Crystal; System; Theory; Remark; Change in adsorption energy from the clean surface (positive if weaker) [eV]
Si3H8 adsorbed on the F-precovered Si-terminated C54-TiSi2(111) surface (15.4 F/nm²); slab cell with a surface area of 1.36 nm²; r2SCAN+rVV10//rev-vdW-DF2; "the same calculation in rev-vdW-DF2 missed its lab check on clean surfaces; the surface itself rearranges; the layer rearranges into a lower form than its reference; an adsorbed state may be short-lived; it may split as it lands; the layer has a lower arrangement that the search missed; may include a further rebuilding of the surface; it binds differently on the clean surface"; 0.50